DFT results

We ran r2SCAN meta-GGA on the (001) surface of NdZrIr [Pnma] and found that its workfunction is 2.78 eV. We ran RPBE on the cubic Pd3S4 (3 3 1) surface [Fd-3m, #227] and found that its workfunction is 5.20 eV. We ran r2SCAN meta-GGA on the (111) surface of Ti6ZnSn [Pm-3] and found that its workfunction is 3.68 eV. When the rhombohedral PtS (0001) surface [R-3m, #166] is calculated with vdW-DF-cx, the workfunction is 5.42 eV. When the orthorhombic LaPd6Cu6 (0 1 3) surface [Immm, #71] is calculated with r2SCAN meta-GGA, the workfunction is 4.32 eV. We ran r2SCAN meta-GGA on the tetragonal ThNi2Si2 (1 0 0) surface [P4/nmm, #129] (spin polarisation off) and found that its workfunction is 3.93 eV. We ran r²SCAN+rVV10 on the (012) surface of Sc2NiSi [P21/m] (no spin) and found that its workfunction is 3.49 eV. When the (111) surface of TaZn3 [Pm-3m] is calculated with r2SCAN meta-GGA, the workfunction is 4.42 eV.